DFT results

Formula & Symmetry & System & Method & Remark & Result \\
\hline
Bi4HgNb8Ta18 & P4/mmm & - & r²SCAN & - & total magnetic moment per atom 0.00 μB per atom \\
Ga3CuO5 & P21/m & - & r2SCAN+U+rVV10 & - & calculated energy band gap 1.17 eV \\
TaNb2Au2C2 & R-3m & (0001) surface & r²SCAN & on (0001), next to Au & r2SCAN energy of H2O fragments coadsorbed on neighboring sites 0.87 eV \\
Zr6C2N & C2/m & (131) slab & r²SCAN & - & work function 3.57 eV \\
Cr2Ni5O8 & Immm & - & r2SCAN+U & - & mass per unit volume 6.06 g/cc; decomposition energy (negative if stable) 56 meV/atom \\
Zr6La7SrN14 & R-3 & - & r²SCAN & - & bulk modulus B 172 GPa \\
aluminium tantalate (AlTaO4) & P2/c & - & DD-RSH-CAM with spin-orbit coupling & - & calculated energy band gap 6.54 eV \\
Ba2YTaO6 & I4/m & - & r²SCAN & - & mass per unit volume 7.04 g/cc; decomposition energy (negative if stable) -86 meV/atom; E_coh 6.78 eV per atom \\
MnIr2 & Cmcm & - & r²SCAN & - & mass per unit volume 17.58 g/cc; decomposition energy (negative if stable) 109 meV/atom; E_coh 6.04 eV per atom; density of states at the Fermi energy 0.95 per eV per atom \\
BiAsTe3 & Fdd2 & - & G0W0 from r2SCAN (with r2SCAN's spin-orbit coupling added) & - & minimum vertical band gap from one-shot GW with spin-orbit coupling 0.72 eV; calculated E_g,dir − E_g (G0W0+SOC) 0.30 eV \\
Li2Mg(CO3)2·2H2O & P21/c & - & r2SCAN+rVV10 & - & mass per unit volume 2.34 g/cc; decomposition energy (negative if stable) 38 meV/atom; E_coh 4.82 eV per atom \\
PbO & Aem2 & - & r2SCAN+rVV10 & - & total magnetic moment per atom 0.00 μB per atom \\
Pt9Cr2Mg & P4/mmm & - & r²SCAN & - & ΔE_f -0.44 eV per atom \\
CuRhSm2 & P21/m & - & r²SCAN & 4f levels left out & calculated energy band gap 0.00 eV \\
ScHfCu2As3 & R3m & - & r²SCAN & - & total magnetic moment per atom 0.00 μB per atom \\
Tl2WO4 & P-3m1 & - & r2SCAN+rVV10 & - & mean atomic volume 19.2 Å3/atom \\
Al8Pd4Rh5RuGe2 & I-4m2 & - & r²SCAN & - & mean atomic volume 15.2 Å3/atom \\
Rh2Se3 & Pbcn & - & r2SCAN+rVV10 & - & total magnetic moment per atom 0.00 μB per atom \\
Ga12Ir13Si16 & Pm-3m & - & r²SCAN & - & ΔE_f -0.55 eV per atom \\
Hf3Sr2N5 & R-3m & - & r²SCAN & - & mass per unit volume 9.50 g/cc; decomposition energy (negative if stable) 5 meV/atom; E_coh 6.34 eV per atom; density of states at the Fermi energy 0.15 per eV per atom \\
CaAgSF & Pccm & - & r2SCAN+rVV10 & - & mass per unit volume 4.86 g/cc; E_coh 4.59 eV per atom \\
Al2Ac & Fd-3m & (100) slab & r²SCAN & - & work function 2.94 eV \\
antiperovskite ZnCo3N & - & - & r²SCAN & - & mass per unit volume 8.27 g/cc; E_coh 4.14 eV per atom; density of states at the Fermi energy 0.497 per eV per atom \\
NiB36N36 & P3m1 & neutral B vacancy, B-rich & r2SCAN+rVV10 & - & energy of formation 4.38 eV \\
molybdenum(VI) oxide (MoO3) & R3c & (11-20) slab & r2SCAN+U & - & surface energy 0.60 J/m2 \\
Sc2WOs3 & P-3m1 & - & r²SCAN & - & bulk modulus B 239 GPa \\
BiTa6O30As5 & P-4 & - & r2SCAN+rVV10 & - & calculated energy band gap 1.96 eV \\
SnCdLi2S4 & C2221 & - & r2SCAN+rVV10 & - & mass per unit volume 3.29 g/cc; decomposition energy (negative if stable) 41 meV/atom; E_coh 3.51 eV per atom \\
B3AsO6 & P212121 & - & r2SCAN+rVV10 & with most of the surface rearranged & surface energy weighted by Wulff facet area fractions 0.36 J/m2; fraction of the Wulff shape covered by the predominant {hkl} family 38 %; flatness of the Wulff polyhedron 1.57; sphericity of the Wulff shape 0.84; energy of formation for a particle 5 nanometres in size -2.164 eV per atom \\
Mn5SiB2 & I4/mcm & - & r²SCAN & - & mean atomic volume 10.1 Å3/atom \\
Sr9Ti4O17 & I4/mmm & - & r²SCAN & - & ΔE_f -3.33 eV per atom \\
Sr2ZnWO6 & P21/c & (100) surface & r²SCAN & - & surface energy 1.02 J/m2 \\